{"formula": "Ca5Li intermetallic", "sg": "P-1", "xc": "r2SCAN", "lattice constant a [Å]": 4.063, "lattice constant b [Å]": 7.000, "lattice constant c [Å]": 9.366, "density [g/cm³]": 1.441, "mean distance to the nearest neighbour [Å]": 3.525, "mean distance from Li to its 8 nearest neighbours [Å]": 3.498}
{"formula": "Si3C", "sg": "Cmcm", "case": "(0 0 1) surface, t_film = 8.3 Å", "xc": "PBEsol", "work function [eV]": 4.80}
{"formula": "scandium iridium antimonide Sc6IrSb2", "sg": "P-62m", "case": "(10-10) surface, t_film = 19.8 Å", "xc": "PBEsol", "density of states within about 0.2 eV of the Fermi level [states/eV per atom]": 1.189}
{"formula": "palladium zirconium molybdenum selenide PdZrMoSe6", "sg": "Cm", "case": "2D sheet, 2L", "xc": "r2SCAN", "remark": "doubtful", "work function [eV]": 5.66}
{"formula": "strontium titanium oxide Sr2Ti3O8", "sg": "C2/m", "case": "substitutional Ta on the Ti site (site 2 of 2), 1 in every 6 substituted", "xc": "r2SCAN", "lattice constant a [Å]": 11.76, "lattice constant b [Å]": 6.206, "lattice constant c [Å]": 5.142, "mean distance from the doped site to its 6 nearest neighbours [Å]": 2.006, "change in volume per atom [%]": 1.814}
{"formula": "titanite-type CaGe2O5", "sg": "C2/c", "case": "V substituting for Ge (6-fold site), 1 in 8", "xc": "HSE06", "theoretical widest gap near the Fermi level [eV]": 3.470, "theoretical gap between filled and empty levels [eV]": 3.470, "net spin moment of the cell [μB]": 1, "largest spin moment on one atom [μB]": 0.843}
{"formula": "cadmium tin oxide Cd6SnO8", "sg": "Fm-3m", "case": "neutral O-site vacancy (6-fold site), supercell size: 30 atoms, reference: pure elements", "xc": "HSE06", "remark": "doubtful: it includes the strain energy of another functional's geometry", "formation energy [eV]": 3.16}
{"formula": "Fe2CoPd3", "sg": "P4/mmm", "case": "(110) surface, 7.5 Å film", "xc": "HSE12s", "work function [eV]": 4.23}
{"formula": "TlK2PO4", "sg": "Imm2", "case": "(1 0 0) surface, t_film = 14.2 Å", "xc": "r2SCAN", "ionization potential [eV]": 5.31}
{"formula": "Ba2Sr6Au intermetallic", "sg": "Fm-3m", "case": "neutral Sr-site vacancy, supercell of 36 atoms", "xc": "PBEsol", "density of states within about 0.4 eV of the Fermi level [states/eV per atom]": 1.246}
{"formula": "strontium calcium zinc phosphide SrCaZnP2", "sg": "Cmc21", "case": "(1 0 0) surface, t_film = 8.2 Å", "xc": "HSE06", "surface energy [J/m²]": 1.02}
{"formula": "YCoSb2", "sg": "P4/nmm", "xc": "PBEsol", "bulk modulus [GPa]": 84}
{"formula": "ZrIrGa2 intermetallic", "sg": "Cmcm", "case": "(0 1 0) surface, t_film = 9.7 Å", "xc": "PBEsol", "work function [eV]": 3.95}
{"formula": "ZrOsAs", "sg": "P31m", "case": "P substituting for As (next to 6 Os and 3 Zr), 1 in 9", "xc": "LDA", "remark": "doubtful: the cell's symmetry or starting geometry may have kept it from a lower structure", "density of states within about 0.4 eV of the Fermi level [states/eV per atom]": 0.498}
{"formula": "Mn2ScYCSi2", "sg": "Cm", "case": "(0 1 0) surface, t_film = 3.7 Å", "xc": "PBEsol+DMFT", "largest lasting moment of a d shell in the paramagnet [μB]": 3.020, "largest instantaneous moment of a d shell [μB]": 3.292}
{"formula": "hafnium titanium vanadium selenide Hf2Ti2VSe10", "sg": "C2/m", "case": "2D sheet, 2L", "xc": "HSEsol", "largest spin moment on one atom [μB]": 1.702}